First-principles data

According to PBEsol, Ta2WN3 [R32] has a DOS within ~0.4 eV of E_F of 0.322 states/eV per atom and an energy of mixing ΔE_mix (reference states: WN and TaN, both in space group P-6m2) of -13.07 meV per atom.
According to PBEsol, Pb substituting for Al in ScAl2As3 [P-6m2] (25% Pb) has a DOS within ~0.4 eV of E_F of 0.397 states/eV per atom.
At the r2SCAN level, WIr2 [Fd-3m] shows a DOS within ~0.4 eV of E_F of 1.098 states/eV per atom.
According to PBE+D3(BJ), a Sb(W) center (site 2 of 2) in W3HfS8 [P-6m2] (1 out of 9) has a DOS within ~0.4 eV of E_F of 0.199 states/eV per atom.
According to r2SCAN, Si3C2Ge [P21] has a DOS within ~0.4 eV of E_F of 0.095 states/eV per atom.
According to r2SCAN, W substituting for Nb in Hf2Ti2NbN5 [R3m] (1 in 4) has a DOS within ~0.4 eV of E_F of 0.376 states/eV per atom.
At the PBEsol level, CrB-type ThIr (remark: doubtful: the average over energy may be far from the value at the Fermi level itself, and can even change the other way) shows a DOS within ~0.4 eV of E_F of 0.592 states/eV per atom.
At the PBE level, Hf5C3N2 [C2/m] shows a DOS within ~0.4 eV of E_F of 0.230 states/eV per atom.
At the PBE+D3(BJ) level, a Ge(In) center in InGaPSb [P3m1] (1 out of 9) shows a DOS within ~0.4 eV of E_F of 0.195 states/eV per atom.
At the PBEsol level, a Sn(i)^0 center in SnCdTe2 [R-3m] (28-atom supercell) shows a DOS within ~0.4 eV of E_F of 0.262 states/eV per atom.
At the LDA level, a Ga(Si) center (site 2 of 2) in NbSiC2 [P3m1] (doped with 12.5% gallium) shows a DOS within ~0.4 eV of E_F of 0.237 states/eV per atom.
According to PBEsol, a Ti(V) center in ScVSi2S2 [P4mm] (1 out of 4) has a DOS within ~0.4 eV of E_F of 0.412 states/eV per atom.
According to PBEsol, a V(N)^0 center (next to 3 Hf and 3 Zr) in Hf3Zr2N5 [C2/m] (30-atom supercell) (remark: doubtful: it relaxed to a cell whose proportions differ from the given one's by over 8%) has a DOS within ~0.4 eV of E_F of 0.315 states/eV per atom.
At the PBEsol level, Sb substituting for Pb (site 5 of 5) in Pt2Pb7Sn [Cm] (7.14% Sb) shows a DOS within ~0.4 eV of E_F of 0.483 states/eV per atom.
At the rev-vdW-DF2 level, Hf2Se3Te [P3m1] shows a DOS within ~0.4 eV of E_F of 0.349 states/eV per atom.
At the r2SCAN+rVV10 level, HfZr3N4 [Imm2] shows a DOS within ~0.4 eV of E_F of 0.249 states/eV per atom.
According to PW91, a Hf(Zr) center (11-fold site) in Zr6CuBi2 [P-62m] (doped with 5.56% hafnium) has a DOS within ~0.4 eV of E_F of 0.819 states/eV per atom.
At the PBEsol level, a Pd(Rh) center in Ti2Ru3RhAl2 [P4/mmm] (1 out of 4) shows a DOS within ~0.4 eV of E_F of 0.456 states/eV per atom.
According to LDA, HfZr2Ti2N5 [Immm] has a DOS within ~0.4 eV of E_F of 0.393 states/eV per atom.
According to PBEsol, a V(Zr)^0 center in Co2ZrSi2 [I4/mmm] (25-atom supercell) has a DOS within ~0.4 eV of E_F of 0.542 states/eV per atom.
According to r2SCAN, a Sb(S) center (next to 2 Mo and 1 Re) in MoReS2Te2 [Imm2] (doped with 25% antimony) has a DOS within ~0.4 eV of E_F of 0.492 states/eV per atom.
According to r2SCAN, Nb2W3Mo2 [R3m] has a DOS within ~0.4 eV of E_F of 0.434 states/eV per atom.
At the LDA level, a Cd(Au) center (next to 5 In and 3 Sn) in Au2In3Sn [R-3m] (doped with 8.33% cadmium) shows a DOS within ~0.4 eV of E_F of 0.334 states/eV per atom.
At the PBE level, PtPdGeSi [P21/m] shows a DOS within ~0.4 eV of E_F of 0.283 states/eV per atom.
At the PBEsol level, RuNi2Si6 [Immm] shows a DOS within ~0.4 eV of E_F of 0.246 states/eV per atom.
At the PBE+D3(BJ) level, a Zn(In) center in InBP2 [R3m] (doped with 25% zinc) shows a DOS within ~0.4 eV of E_F of 0.139 states/eV per atom.
According to PBEsol, Sn substituting for Sb in Ga2PSb [P3m1] (1 in 9) has a DOS within ~0.4 eV of E_F of 0.104 states/eV per atom.
According to PW91, Mo2C [Pbcn] has a DOS within ~0.4 eV of E_F of 0.555 states/eV per atom.
At the PBEsol level, Ta4SeS [P4mm] shows a DOS within ~0.4 eV of E_F of 0.528 states/eV per atom.
At the LDA level, a V(Zr)^0 center in ZrN [P6_3/mmc] (36-atom supercell) shows a DOS within ~0.4 eV of E_F of 0.276 states/eV per atom.
According to r2SCAN, a V(Ga)^0 center in LaPd2Ga3 [P6/mmm] (36-atom supercell) has a DOS within ~0.4 eV of E_F of 0.422 states/eV per atom.
According to rev-vdW-DF2, PtNi2Al3 [Cmmm] has a DOS within ~0.4 eV of E_F of 0.400 states/eV per atom.